Calculated properties

At the level of a mean-field microkinetic model on rev-vdW-DF2 (worse than guessing on published processes), thermal ALD of TiSi2 on Si-terminated C49-TiSi2(021) (axes a < c < b) from TiCpCl3, then SiCl4, then H2 (doses: 10 Pa for 2 s then 100 Pa for 10 s then 100 Pa for 10 s, with 5 s purges) (remark: this model missed its lab check; the model has no sink for the precursor's carbon, so any that stays limits growth; no growth of TiSi2, with solid TiC favoured; that may be false, as this functional puts deposition too far uphill) shows a net Si growth per cycle (400 °C) of 0.00 atoms/nm² and a net Ti growth per cycle (400 °C) of 0.014 atoms/nm². At the level of a mean-field microkinetic model on RPBE//rev-vdW-DF2 (worse than guessing on published processes), thermally activated (plasma-free) ALD of Ti5Si3 on Ti5Si3(0001) exposing both Si and Ti, half-cycles in the order Ti(CH3)Cl3, SiH2I2 (doses: 10 Pa for 2 s then 100 Pa for 10 s, with 5 s purges) (remark: this model missed its lab check; growth from the precursor alone may be false; the model has no sink for the precursor's carbon, so any that stays limits growth; saturation is unsure, as dense layers rebuild the surface; etching; that may be false, as this functional puts deposition too far uphill; the amount may depend on the film's assumed reach; the precursor alone deposits more if its residues can form a compound; etching may be this functional's error) shows a net Si growth per cycle (300 °C) of -4.8 atoms/nm² and a net Ti growth per cycle (300 °C) of -8.1 atoms/nm². According to a mean-field microkinetic model on rev-vdW-DF2 (worse than guessing on published processes), thermal ALD of ZrSi2 on Si-terminated ZrSi2(021) (axes c < a < b) from Zr(CH3O)(MeCp)2(CH3), then SiH3N(CH3)2 (doses: 10 Pa for 2 s then 100 Pa for 10 s, with 5 s purges) (remark: this model missed its lab check; the model has no sink for the precursor's carbon, so any that stays limits growth; no growth of ZrSi2, with solid SiC favoured; that may be false, as this functional puts deposition too far uphill) has a net Si growth per cycle (300 °C) of 0.00 atoms/nm² and a net Zr growth per cycle (300 °C) of 0.00 atoms/nm².